Calculated properties

According to PBEsol ΔSCF on HSE06 geometries, a Si atom (bonded to 3 Si at 2.34 to 2.36 Å and 1 Ge at 2.40 Å; 2.0 Å into the Si0.5Ge0.5 from the interface) in a stack of SiO$_2$ on Si$_{0.5}$Ge$_{0.5}$(001) pseudomorphic to Si (remark: atoms' shifts narrowly missed their lab check; one small model of the interface; the alloy is an ordered stand-in; the frozen core made Si's shifts 12% too large in test molecules) has a core-level shift (CLS) of Si 2p from its mean binding energy at interior sites of the Si$_{0.5}$Ge$_{0.5}$ of -0.13 eV, a Si 2p core-level shift in the initial-state approximation, referenced to the mean line inside the Si$_{0.5}$Ge$_{0.5}$ of -0.26 eV and a ΔBE(Si 2p) from final-state screening (vs. Si$_{0.5}$Ge$_{0.5}$ interior average) of 0.13 eV.
According to r2SCAN, an In atom (bonded to 5 O; 3.54 Å from the defect) at an O vacancy (charge +2; the missing O was bonded to 3 In and 1 Ga; nearest metals In at 2.0 Å, In at 2.2 Å, Ga at 2.8 Å, In at 2.8 Å and In at 3.5 Å) in amorphous InGaZnO4 (cooled at 270 K/ps) (remark: not checked against measurements; a learned potential made the glass; the structure isn't a minimum in HSE06; includes a lasting rearrangement of the glass; without the cell's charged background, about 0.2 eV higher per unit of positive charge; with the core hole its sign may differ) has an initial-state ΔBE(In 1s) vs. the In mean in the defect-free film of -0.28 eV and an initial-state In 1s core-level shift (CLS) from the same atom's binding energy in the pristine structure of -0.08 eV.
According to HSE06, a nitrogen–silicon defect pair (N$_{\mathrm{O}}$–Si$_{\mathrm{Hf}}$) in monoclinic HfO$_2$ (charge +2, spin 1/2, on the O site with 3 Hf at a mean 2.08 Å, about C1 symmetry, nucleus: O with 1 Si at 1.71 Å and 2 Hf at 2.15 to 2.19 Å, 2.38 Å from the atom with the most spin) has a p-orbital spin population in the atom's PAW sphere of 0.031 electrons.
According to r²SCAN+rVV10, Sr-site-substituted SrTiO$_3$ in the perovskite structure (3 Ba per 4 f.u.) (lowest arrangement found, (110) film clamped to the lattice of SrRuO3, space group Pmm2) (remark: not checked against measurements; for one orientation of the dopants) has a largest oxygen shift from the ideal position of 0.04 Å.
According to RPBE + Boltzmann transport, CaNi$_2$P$_2$ (I4/mmm) (remark: the same calculation in r2SCAN missed its lab check) has an electrical resistivity due to phonon scattering at 673 K, current along a of 47.6 micro-ohm cm, a phonon-limited electrical resistivity along c at 673 K of 25.4 micro-ohm cm and an orientationally averaged phonon-limited resistivity at 673 K of 36.9 micro-ohm cm.
At the HSE06//r²SCAN+rVV10 level, initially clean m-ZrO$_2$($\bar{1}$11) after O → 2 Br exchange at 3.0 O sites per nm² (1.33 nm² supercell) shows a valence band maximum of the slab relative to vacuum of -7.51 eV and a vacuum-aligned CBM energy of the slab of -3.78 eV.
According to HSE06, the in-layer S interstitial defect in free-standing ML 1T-ZrS$_2$ (remark: the same atoms are lower as another defect; such sites, shapes and spins missed their lab check) has a net spin magnetic moment (q = 0) of 0.0 μ_B.
At the r2SCAN level, copper at an interstitial site in GeSi$_3$ (P$\bar{4}$m2) (ordered alloy) (remark: the spin is unsure; a lower state may be missing) shows a number of unpaired spins in charge state +1 of 0.0, a number of unpaired spins in charge state 0 of 1 and a μ_Cu in the PAW sphere at defect charge state q = 0 of 0.10 μ_B.